La2NTeF in I-4m2
functional: r²SCAN
Te 5s PDOS per atom integrated over occupied states: 1.7
normalized first moment of the occupied Te 5s projected density of states about the VBM: -9.98 eV
Te 5p PDOS per atom integrated over occupied states: 4.7
normalized first moment of the occupied Te 5p projected density of states about the VBM: -1.57 eV
F 2p PDOS per atom integrated over occupied states: 5.3
normalized first moment of the occupied F 2p projected density of states about the VBM: -6.96 eV

Pb6O(BO3)3F in Pbcm
functional: r²SCAN
O 2p PDOS per atom integrated over occupied states: 4.9
normalized first moment of the occupied O 2p projected density of states about the VBM: -2.86 eV
F 2p PDOS per atom integrated over occupied states: 5.6
normalized first moment of the occupied F 2p projected density of states about the VBM: -2.78 eV

Ti6ZnAs2 in P-62m
functional: r²SCAN
As 4p PDOS per atom integrated over occupied states: 3.9
normalized first moment of the occupied As 4p projected density of states about EF: -4.04 eV

ZnScInSe3 in P21/m
functional: r2SCAN+rVV10
Se 4p PDOS per atom integrated over occupied states: 4.8
normalized first moment of the occupied Se 4p projected density of states about the VBM: -2.89 eV

Ba3Pt8Au in R3m
functional: r²SCAN
Ba 5p PDOS per atom integrated over occupied states: 6.0
normalized first moment of the occupied Ba 5p projected density of states about EF: -12.80 eV
Pt 5d PDOS per atom integrated over occupied states: 9.1
normalized first moment of the occupied Pt 5d projected density of states about EF: -2.71 eV
Au 5d PDOS per atom integrated over occupied states: 9.8
normalized first moment of the occupied Au 5d projected density of states about EF: -3.26 eV

La2Mg4IrPd in Amm2
functional: r²SCAN
Pd 4d PDOS per atom integrated over occupied states: 9.5
normalized first moment of the occupied Pd 4d projected density of states about EF: -3.39 eV

C17H18N2O in P-1
functional: r2SCAN+rVV10
C 2p PDOS per atom integrated over occupied states: 2.8
normalized first moment of the occupied C 2p projected density of states about the VBM: -5.41 eV
H 1s PDOS per atom integrated over occupied states: 0.7
normalized first moment of the occupied H 1s projected density of states about the VBM: -6.26 eV
O 2p PDOS per atom integrated over occupied states: 4.7
normalized first moment of the occupied O 2p projected density of states about the VBM: -3.60 eV

CH7N7O4 in Pc
functional: r2SCAN+rVV10
N 2p PDOS per atom integrated over occupied states: 3.2
normalized first moment of the occupied N 2p projected density of states about the VBM: -5.31 eV

Pb2SnSe3 in Immm
functional: r2SCAN+rVV10
Se 4p PDOS per atom integrated over occupied states: 4.6
normalized first moment of the occupied Se 4p projected density of states about the VBM: -3.09 eV

AuZnIn in F-43m
functional: r²SCAN
In 5p PDOS per atom integrated over occupied states: 2.5
normalized first moment of the occupied In 5p projected density of states about EF: -3.22 eV

KLa(CO3)2 in C2/c
functional: r²SCAN
C 2p PDOS per atom integrated over occupied states: 1.4
normalized first moment of the occupied C 2p projected density of states about the VBM: -5.77 eV
O 2p PDOS per atom integrated over occupied states: 4.7
normalized first moment of the occupied O 2p projected density of states about the VBM: -2.92 eV

YCoGe in Pnma
functional: r²SCAN
Ge 4p PDOS per atom integrated over occupied states: 3.2
normalized first moment of the occupied Ge 4p projected density of states about EF: -2.88 eV

La2PtTe in R-3m
functional: r2SCAN+rVV10
La 5d PDOS per atom integrated over occupied states: 2.0
normalized first moment of the occupied La 5d projected density of states about EF: -2.75 eV
La 4f PDOS per atom integrated over occupied states: 0.2
normalized first moment of the occupied La 4f projected density of states about EF: -2.51 eV
Pt 5d PDOS per atom integrated over occupied states: 8.9
normalized first moment of the occupied Pt 5d projected density of states about EF: -3.70 eV

Ac2FeN3 in Immm
functional: r²SCAN
N 2p PDOS per atom integrated over occupied states: 3.9
normalized first moment of the occupied N 2p projected density of states about the VBM: -2.09 eV

NiCo3Te8 in R-3m
functional: r2SCAN+rVV10
Te 5p PDOS per atom integrated over occupied states: 4.2
normalized first moment of the occupied Te 5p projected density of states about EF: -3.27 eV

Ba4BiAsO in Cmcm
functional: r2SCAN+rVV10
Ba 5p PDOS per atom integrated over occupied states: 5.9
normalized first moment of the occupied Ba 5p projected density of states about the VBM: -13.35 eV
Bi 6s PDOS per atom integrated over occupied states: 1.8
normalized first moment of the occupied Bi 6s projected density of states about the VBM: -9.41 eV
Bi 6p PDOS per atom integrated over occupied states: 4.8
normalized first moment of the occupied Bi 6p projected density of states about the VBM: -0.93 eV

LaY2Mg3Pt3 in Amm2
functional: r²SCAN
La 5d PDOS per atom integrated over occupied states: 2.5
normalized first moment of the occupied La 5d projected density of states about EF: -2.49 eV
La 4f PDOS per atom integrated over occupied states: 0.2
normalized first moment of the occupied La 4f projected density of states about EF: -2.08 eV
Y 4d PDOS per atom integrated over occupied states: 2.1
normalized first moment of the occupied Y 4d projected density of states about EF: -2.45 eV

Ag2AlF5 in Cmcm
functional: r²SCAN
Ag 4d PDOS per atom integrated over occupied states: 9.9
normalized first moment of the occupied Ag 4d projected density of states about the VBM: -0.87 eV
Al 3p PDOS per atom integrated over occupied states: 0.5
normalized first moment of the occupied Al 3p projected density of states about the VBM: -5.27 eV
F 2p PDOS per atom integrated over occupied states: 5.7
normalized first moment of the occupied F 2p projected density of states about the VBM: -3.95 eV

Au5In in C2/m
functional: r²SCAN
Au 5d PDOS per atom integrated over occupied states: 9.7
normalized first moment of the occupied Au 5d projected density of states about EF: -4.58 eV
In 5s PDOS per atom integrated over occupied states: 1.3
normalized first moment of the occupied In 5s projected density of states about EF: -6.33 eV
In 5p PDOS per atom integrated over occupied states: 2.4
normalized first moment of the occupied In 5p projected density of states about EF: -4.37 eV

Hf5Al2C3 in R-3m
functional: r²SCAN
Hf 5d PDOS per atom integrated over occupied states: 2.9
Al 3p PDOS per atom integrated over occupied states: 2.3
normalized first moment of the occupied Al 3p projected density of states about EF: -2.23 eV
C 2p PDOS per atom integrated over occupied states: 3.3
normalized first moment of the occupied C 2p projected density of states about EF: -3.37 eV

Nb4Co5Sb5 in I-4
functional: r²SCAN
Nb 4d PDOS per atom integrated over occupied states: 4.3
normalized first moment of the occupied Nb 4d projected density of states about the VBM: -2.26 eV
Co 3d PDOS per atom integrated over occupied states: 8.0
normalized first moment of the occupied Co 3d projected density of states about the VBM: -1.51 eV
Sb 5s PDOS per atom integrated over occupied states: 1.5
normalized first moment of the occupied Sb 5s projected density of states about the VBM: -9.84 eV

La3Mg2Ga4 in C2/m
functional: r²SCAN
La 5d PDOS per atom integrated over occupied states: 2.2
normalized first moment of the occupied La 5d projected density of states about EF: -1.66 eV
La 4f PDOS per atom integrated over occupied states: 0.1
normalized first moment of the occupied La 4f projected density of states about EF: -1.08 eV
Ga 4s PDOS per atom integrated over occupied states: 1.2
normalized first moment of the occupied Ga 4s projected density of states about EF: -6.07 eV

Rb2Tl2Se3 in C2/m
functional: r2SCAN+rVV10
Rb 4p PDOS per atom integrated over occupied states: 6.0
normalized first moment of the occupied Rb 4p projected density of states about the VBM: -11.21 eV
Tl 6s PDOS per atom integrated over occupied states: 1.6
normalized first moment of the occupied Tl 6s projected density of states about the VBM: -5.30 eV
Tl 6p PDOS per atom integrated over occupied states: 1.3
Se 4p PDOS per atom integrated over occupied states: 4.7

C9H12N2O2S in P21
functional: r2SCAN+rVV10
N 2p PDOS per atom integrated over occupied states: 3.9
normalized first moment of the occupied N 2p projected density of states about the VBM: -4.61 eV
S 3p PDOS per atom integrated over occupied states: 1.4
normalized first moment of the occupied S 3p projected density of states about the VBM: -7.38 eV

CsLiCeCl6 in P-31c
functional: r2SCAN+rVV10
Cs 5p PDOS per atom integrated over occupied states: 6.0
normalized first moment of the occupied Cs 5p projected density of states about the VBM: -5.54 eV
Ce 5d PDOS per atom integrated over occupied states: 2.0
Ce 4f PDOS per atom integrated over occupied states: 0.9
normalized first moment of the occupied Ce 4f projected density of states about the VBM: -0.53 eV
Cl 3p PDOS per atom integrated over occupied states: 5.5

C12H18Fe3N4O18 in P-1
functional: r2SCAN+U+rVV10
N 2p PDOS per atom integrated over occupied states: 3.4
normalized first moment of the occupied N 2p projected density of states about the VBM: -5.33 eV
H 1s PDOS per atom integrated over occupied states: 0.4
normalized first moment of the occupied H 1s projected density of states about the VBM: -8.52 eV
Fe 3d PDOS per atom integrated over occupied states: 6.1
normalized first moment of the occupied Fe 3d projected density of states about the VBM: -3.35 eV

BaSr2PbCl8 in Pmmm
functional: r2SCAN+rVV10
Ba 5p PDOS per atom integrated over occupied states: 6.0
normalized first moment of the occupied Ba 5p projected density of states about the VBM: -10.45 eV
Pb 6s PDOS per atom integrated over occupied states: 2.0
normalized first moment of the occupied Pb 6s projected density of states about the VBM: -5.59 eV
Pb 6p PDOS per atom integrated over occupied states: 1.2
Cl 3p PDOS per atom integrated over occupied states: 5.7

Cs3Ca2PbI9 in P-3m1
functional: r2SCAN+rVV10
Cs 5p PDOS per atom integrated over occupied states: 6.0
normalized first moment of the occupied Cs 5p projected density of states about the VBM: -7.53 eV
Pb 6s PDOS per atom integrated over occupied states: 2.0
normalized first moment of the occupied Pb 6s projected density of states about the VBM: -6.41 eV
Pb 6p PDOS per atom integrated over occupied states: 1.6
I 5p PDOS per atom integrated over occupied states: 5.6

ScTaPt6 in P4/mmm
functional: r²SCAN
Sc 3d PDOS per atom integrated over occupied states: 1.8
normalized first moment of the occupied Sc 3d projected density of states about EF: -3.89 eV
Ta 5d PDOS per atom integrated over occupied states: 3.7
normalized first moment of the occupied Ta 5d projected density of states about EF: -4.72 eV
Pt 5d PDOS per atom integrated over occupied states: 9.0
normalized first moment of the occupied Pt 5d projected density of states about EF: -4.28 eV

Zr3SnO in Cmcm
functional: r²SCAN
Zr 4d PDOS per atom integrated over occupied states: 3.0
normalized first moment of the occupied Zr 4d projected density of states about EF: -2.20 eV
Sn 5s PDOS per atom integrated over occupied states: 1.3
normalized first moment of the occupied Sn 5s projected density of states about EF: -8.31 eV
Sn 5p PDOS per atom integrated over occupied states: 3.0
normalized first moment of the occupied Sn 5p projected density of states about EF: -3.10 eV

C9H19Br2N3O5Pt in P-1
functional: r2SCAN+rVV10
C 2p PDOS per atom integrated over occupied states: 2.6
normalized first moment of the occupied C 2p projected density of states about the VBM: -4.46 eV
O 2p PDOS per atom integrated over occupied states: 4.7
normalized first moment of the occupied O 2p projected density of states about the VBM: -3.04 eV
Br 4p PDOS per atom integrated over occupied states: 5.4
normalized first moment of the occupied Br 4p projected density of states about the VBM: -1.17 eV

Cs2RbRuO4 in C2
functional: r²SCAN
O 2p PDOS per atom integrated over occupied states: 5.0
normalized first moment of the occupied O 2p projected density of states about the VBM: -3.93 eV